Simulation summary

When the S_O–S_O complex in baddeleyite-type hafnium(IV) oxide (charge 0, on the O site with 3 Hf at 2.04 to 2.14 Å, atom: Hf with 5 O at 2.07 to 2.31 Å and 2 S at 2.39 to 2.43 Å, 2.4 Å from the defect) is calculated with HSE06 ΔSCF on r²SCAN geometries (remark: such values missed their lab check, which had only other elements; the frozen core may make Hf's shifts 10 to 20% too large), the core-level Hf 4f binding-energy shift (relative to the perfect crystal) is -0.56 eV.